Computed values

At the r²SCAN level, the point defect Ca_K (12-fold site) in potassium μ-oxo-bis(pentachlororuthenate(IV)) (I4/mmm) (12.5% Ca-doped) shows a net spin magnetisation per cell of 1 μ_B and a largest local magnetic moment (spin contribution) of 0.869 μ_B. At the GGA-PBEsol level, the (10-10) surface of VMoSi (P-62m) (11.5 Å film) shows a work function φ of 4.66 eV. At the HSEsol level, the point defect Sr_K in potassium hexafluoroplatinate(V) (R-3m) (12.5% Sr-doped) (remark: doubtful: the cells may be in different spin or electronic states, so their differences needn't come from the stated change) shows a density of states within about 0.4 eV of the Fermi energy of 0.443 states/eV per atom. At the rVV10 level, WMoS2Se2 (C2/m) shows a directional harmonic mean hole mass ⟨1/mh*⟩⁻¹ of 0.908 m0, a Hill shear modulus of 27.42 GPa, a modulus of elasticity (Hill average) of 70.07 GPa and a Poisson's ratio (Voigt–Reuss–Hill average) of 0.278.